Calculated properties

orthorhombic magnesium cadmium hafnium oxide (Mg₅CdHfO₈) (Immm) | r2SCAN+D3(BJ) (remark: doubtful: it includes the strain energy of another functional's geometry) | energy of mixing from Mg6HfO8 and Cd6HfO8 in the Fm-3m structure 34.33 meV/atom
orthorhombic magnesium cadmium hafnium oxide (MgCd₅HfO₈) (Immm) | HSE06 (remark: doubtful: it includes the strain energy of another functional's geometry) | energy of mixing from Mg6HfO8 and Cd6HfO8 in the Fm-3m structure 26.16 meV/atom